Simulation summary

cubic Mo1 Ru2 Sc1 (space group Fm-3m, cubic)
functional: r²SCAN
electrical resistivity at 300 K: 60.1 μΩ·cm

monoclinic Cs2 Cu2 O4 Sn1 (space group C2, monoclinic)
functional: r²SCAN
net magnetization: 0.00 μB per atom

rock-salt CaTe (space group Fm-3m)
functional: r²SCAN+rVV10
crystal density: 4.35 g/cc
energy of cohesion: 4.29 eV atom⁻¹
experiment: density 4.33 g/cm³ (B1), cohesive energy 662 kJ/mol (heats of formation)

Li2CuSi (space group F-43m)
functional: linear response in PBEsol
EPC constant λ: 0.30